We ran DFT-PBEsol on trigonal MgTa3Fe8 (P3m1) and found that its a is 4.686 Å and its unit-cell edge length c is 7.765 Å.
When MgSc2Pd3 (P4/mmm) is calculated with DFT-r2SCAN, the a is 3.287 Å, the unit-cell edge length c is 9.567 Å, the theoretical density is 6.965 g/cm3, the mean distance to the closest neighbouring atom is 2.811 Å and the mean Sc–neighbor distance (14 nearest neighbors) is 3.014 Å.
We ran DFT-r2SCAN on the (001) orthorhombic Ag2SeO4 surface (Fddd) (15.7-Å-thick slab) and found that its ionization potential is 6.46 eV.
We ran DFT-r2SCAN on Vac_Rb^0 in CsCl-type RbH (simulation box of 32 atoms) and found that its average outward breathing displacement of the defect's nearest neighbours is 0.146 Å and its maximum atomic displacement in the host lattice is 0.305 Å.